Q: What does r2SCAN give for Al6N3PAs2 (P31m, trigonal)?
A: The density of states within about 0.4 eV of the Fermi energy is 0.065 states/eV per atom.

Q: What does vdW-DF-cx give for Zr2MnRh (P4/mmm, tetragonal)?
A: The density of states within about 0.4 eV of the Fermi energy is 0.516 states/eV per atom.

Q: What does r2SCAN+D3(BJ) give for Re3SnS6Se2 (P3m1)?
A: The density of states within about 0.4 eV of the Fermi energy is 0.516 states/eV per atom.

Task: estimate the vdW-DF2 result for ordered Sr0.5Ca0.5InSn4 (C2/m, monoclinic).
Answer: density of states within about 0.4 eV of the Fermi energy 0.441 states/eV per atom

Task: estimate the r2SCAN result for LaCr2SiGeC (P4mm).
Answer: density of states within about 0.4 eV of the Fermi energy 0.471 states/eV per atom, spin polarization P close to the Fermi level 9.28 % and maximum local spin moment 1.795 μB

Q: What does HSEsol+SOC give for Nb4PdIn (P2/m)?
A: The density of states within about 0.4 eV of the Fermi energy is 0.477 states/eV per atom.

Q: What does r2SCAN give for CsCl-type LuZn?
A: The density of states within about 0.4 eV of the Fermi energy is 0.623 states/eV per atom and the ω_max(Γ) of the simulation cell is 144.0 cm^-1.

Task: estimate the HSE06 result for Ta3VPt4 (I4/mmm, tetragonal).
Answer: density of states within about 0.4 eV of the Fermi energy 0.401 states/eV per atom, Voigt–Reuss–Hill shear modulus 147.6 GPa, isotropic Young's modulus in the Voigt–Reuss–Hill (VRH) scheme 374.5 GPa, ω_max(Γ) of the simulation cell 233.7 cm^-1, excess enthalpy over a mechanical mixture of P4/mmm VPt and P4/mmm TaPt -8.880 meV per atom and Hill-averaged Poisson ratio 0.269

Q: What does PBEsol give for Zr3Ru3Ir3AlIn2 (Imm2, orthorhombic)?
A: The density of states within about 0.4 eV of the Fermi energy is 0.202 states/eV per atom, the ω_max(Γ) of the simulation cell is 298.4 cm^-1 and the excess enthalpy over a mechanical mixture of F-43m ZrRuIrAl and F-43m ZrRuIrIn is 0.896 meV per atom.

Task: estimate the WC result for Sr2PdPtAs2 (Pc, monoclinic).
Answer: density of states within about 0.4 eV of the Fermi energy 0.428 states/eV per atom

Q: What does r2SCAN give for Sr2Mg2HfScPt4 (C222, orthorhombic)?
A: The density of states within about 0.4 eV of the Fermi energy is 0.524 states/eV per atom, the ω_max(Γ) of the simulation cell is 311.2 cm^-1 and the excess enthalpy over a mechanical mixture of I-4m2 SrMgScPt2 and I-4m2 SrMgHfPt2 is -7.142 meV per atom.

Task: estimate the optB86b-vdW result for In2B5N4As3 (Cm, monoclinic).
Answer: density of states within about 0.4 eV of the Fermi energy 0.182 states/eV per atom

Task: estimate the HISS result for LaGdY2Bi2 (C2/m, monoclinic).
Answer: density of states within about 0.4 eV of the Fermi energy 0.569 states/eV per atom, spin polarization P close to the Fermi level 8.48 %, maximum local spin moment 7.721 μB and excess enthalpy over a mechanical mixture of I4/mmm LaYBi and I4/mmm GdYBi 18.25 meV per atom

Task: estimate the r2SCAN result for ordered ZrNbAl0.75Ga0.25 (Amm2, orthorhombic).
Answer: density of states within about 0.4 eV of the Fermi energy 0.774 states/eV per atom

Q: What does PBEsol give for Au3Li (Fmmm, orthorhombic) (remark: doubtful: it relaxed to a cell whose proportions differ from the given one's by over 8%)?
A: The density of states within about 0.4 eV of the Fermi energy is 0.232 states/eV per atom and the ω_max(Γ) of the simulation cell is 309.8 cm^-1.

Task: estimate the HSE06 result for La3HfSc2Ga6 (Cmmm, orthorhombic).
Answer: density of states within about 0.4 eV of the Fermi energy 0.465 states/eV per atom and ω_max(Γ) of the simulation cell 225.6 cm^-1

Task: estimate the HSE06 result for Hg4SiGe3Te4 (P3m1) (remark: doubtful).
Answer: density of states within about 0.4 eV of the Fermi energy 0.107 states/eV per atom

Task: estimate the HSE12s result for Ti5TaAl2C4 (P3m1, trigonal).
Answer: density of states within about 0.4 eV of the Fermi energy 0.253 states/eV per atom

Task: estimate the TM result for Pd9AlSn2 (P-3m1, trigonal).
Answer: density of states within about 0.4 eV of the Fermi energy 0.616 states/eV per atom and excess enthalpy over a mechanical mixture of Pm-3m Pd3Sn and Pm-3m Pd3Al 10.52 meV per atom

Q: What does r2SCAN+D3(BJ) give for ordered Ta0.5Nb0.5PtS3Se (Cm, monoclinic) ((001)-plane biaxial strain: -4.5%, cell clamped out of plane)?
A: The density of states within about 0.4 eV of the Fermi energy is 0.322 states/eV per atom, the E_strain is 35.35 meV per atom and the mean in-plane stress σ∥ (positive = tensile) is -7.410 GPa.

Task: estimate the AM05 result for Mn2NiPt9 (P-3m1, trigonal) (under biaxial strain of +2.4% in the (0001) plane).
Answer: density of states within about 0.4 eV of the Fermi energy 1.139 states/eV per atom, spin polarization P close to the Fermi level -0.39 % and maximum local spin moment 3.696 μB

Task: estimate the r2SCAN+rVV10 result for Pt4Al (I4/m, tetragonal).
Answer: density of states within about 0.4 eV of the Fermi energy 0.857 states/eV per atom

Q: What does TM give for YAg3P (P4mm, tetragonal)?
A: The density of states within about 0.4 eV of the Fermi energy is 0.369 states/eV per atom.

Q: What does OFR2 give for Fe8B3C (P422, tetragonal)?
A: The density of states within about 0.4 eV of the Fermi energy is 0.651 states/eV per atom, the spin polarization P close to the Fermi level is -26.25 % and the maximum local spin moment is 2.084 μB.